Cd2 La1 O2 Sb2 U1 (space group P4mm) | DFT (r2SCAN) | site-projected magnetic moment of U 2.33 Bohr magnetons
Ba$_{3}$GaPu$_{2}$O$_{9}$ (barium gallium plutonium oxide) (space group P-3m1) | DFT (r2SCAN) | site-projected magnetic moment of Pu 3.16 Bohr magnetons